Computed values

Crystal  Symmetry  System  Functional  Remark  Result
Au₃Cu₂  -  (001) surface slab, thickness ≈ 13 Å, indexed as {111} in the underlying tetragonal cell, Ag substituted for the outermost Au  DFT-PBEsol  -  WF 4.29 eV
trigonal NbWSi₃C₅  P3m1, No. 156  neutral Va_{C} defect (site 4 of 5), 40-atom simulation cell, with respect to the elemental phases  N12  doubtful: it includes the strain energy of another functional's geometry  E_form 0.15 eV
triclinic LiSn₂Cl₅  P1, No. 1  -  DFT-HSE06  -  computed band-gap energy 3.22 eV
Hf₃RuPd₂  -  (110) surface slab, approx. thickness 9 Å, Pt instead of the outermost Pd  DFT-PBEsol  -  WF 4.12 eV
rhombohedral BiAlO₃  R3c, No. 161  Cr_{Bi} defect, 1 in every 8 substituted  DFT-r2SCAN  -  computed largest energy gap near the Fermi level 2.654 eV; computed electronic gap between occupied and empty levels 2.654 eV
cubic MnCdAl₄O₈  F4̄3m, No. 216  -  DFT-r2SCAN  -  longitudinal sound speed in the polycrystalline material 8.036 km s⁻¹; transverse acoustic velocity vT in polycrystalline form 4.042 km s⁻¹; ΘD (elastic) 622.5 K
tetragonal RuB (ruthenium monoboride)  I4₁md, No. 109  (110)-oriented surface, 4.0 Å thick film  optPBE-vdW  doubtful: it includes the strain energy of another functional's geometry  γ_surf 3.09 J/m^2
Fe2Pt3  Fdd2  (010) surface, 6.5 Å film  MS-PBEl  -  net spin moment 1.49 μB/atom